Within LDA, Ni at the Σ = 9 (114)[11̄0] symmetric tilt grain boundary in fcc Rh (substitutional at Rh site, 3.26 solute atoms/nm²) (remark: the functionals differ on the solute's moment) is found to have a μ(Ni solute) of 0.00 μB.